antiperovskite Sr3SbN (Pm-3m) / r²SCAN+rVV10 / ratio of bulk modulus to shear modulus: 1.21 / longitudinal elastic wave velocity (vl): 4.76 km s⁻¹ / S-wave velocity VS: 2.99 km s⁻¹ / average acoustic velocity: 3.29 km s⁻¹ / Debye temperature θD: 324 K / minimum lattice thermal conductivity κ_min: 0.66 W/(m K)
EuHf(BO3)2 (R-3) / DFT (r2SCAN) / volume: 12.1 Å^3/atom
La4IrIn (C2/c) / DFT (r2SCAN) / ρλ product along the least favorable axis: 43.9 ×10⁻¹⁶ Ω m² / transport spin polarization: 9 %
Cd4Te3S (Pmm2) / r²SCAN+rVV10 / ratio of bulk modulus to shear modulus: 3.29 / longitudinal elastic wave velocity (vl): 3.41 km s⁻¹ / S-wave velocity VS: 1.58 km s⁻¹ / average acoustic velocity: 1.78 km s⁻¹ / Debye temperature θD: 167 K / minimum lattice thermal conductivity κ_min: 0.36 W/(m K)
orthorhombic LaYO3 (Pnma) / DFT (r2SCAN) / La-site Vzz: -16.2 ×10²¹ V/m² / asymmetry parameter of the electric field gradient at La: 0.57 / magnitude of the La quadrupole coupling constant: 80.7 MHz / max. NQR freq. (La): 16.7 MHz / Y-site Vzz: 3.91 ×10²¹ V/m² / asymmetry parameter of the electric field gradient at Y: 0.62
Sr3B2N4 (P212121) / DFT (r2SCAN) / splitting of the top two valence bands: 0.00 eV
AgPuH2Cl8 (P-1) / r²SCAN+rVV10 shifted to the HSE06 gap / n∞: 2.08 / clamped-ion dielectric permittivity ε(∞): 4.33 / index of refraction at 589 nm: 1.82 / long-wavelength birefringence: 0.459 / birefringence at 589 nm: 1.247 / photon energy hν at the 1 per micron onset of direct absorption: 1.44 eV
ZrTiMoO6 (Pc) / r²SCAN+U / nearest-neighbour Ti–O distance: 1.92 angstrom / nearest-neighbour Mo–O distance: 2.01 angstrom / nearest-neighbour Zr–O distance: 2.07 angstrom
CaAuZn (Imm2) / DFT (r2SCAN) / Ca-3d N(EF) per eV per Ca atom: 0.47 / Au-5d N(EF) per eV per Au atom: 0.050 / Zn-3d N(EF) per eV per Zn atom: 0.005
PrTmS3 (P21/m) / DFT (r2SCAN) / 11 component of the elastic stiffness tensor in Voigt notation: 133 GPa / 12 component of the elastic stiffness tensor in Voigt notation: 51.9 GPa / 13 component of the elastic stiffness tensor in Voigt notation: 55.8 GPa / 22 component of the elastic stiffness tensor in Voigt notation: 157 GPa / 23 component of the elastic stiffness tensor in Voigt notation: 55.2 GPa / 33 component of the elastic stiffness tensor in Voigt notation: 133 GPa
SrPt4Tl (F-43m) / DFT (r2SCAN) / density of states at the Fermi energy including spin-orbit interaction: 0.32 per eV per atom
NaAg2IrCl8 (P2/m) / r²SCAN+rVV10 / Ag-4d N(EF) per eV per Ag atom: 0.52 / Ir-5d N(EF) per eV per Ir atom: 2.02 / Cl-3p N(EF) per eV per Cl atom: 0.41
La3Cr2AmV2O12 (P2) / hybrid DFT (HSE06) / size of the largest magnetic moment inside any americium atomic sphere: 5.57 μB / size of the largest magnetic moment inside any chromium atomic sphere: 2.38 μB / size of the largest magnetic moment inside any vanadium atomic sphere: 1.45 μB
Ni(C2H8N2)(C2O4) (C2/m) / r²SCAN+rVV10 / E_hull: 88 meV per atom / E_coh: 4.60 eV per atom / mass density: 2.19 g cm⁻³
NaBiCrMoO8 (I-4) / DFT (r2SCAN) / CBM effective mass: 1.60 m_0
RbLiAmO3 (Cmcm) / DFT (r2SCAN) / transport spin polarization: 100 %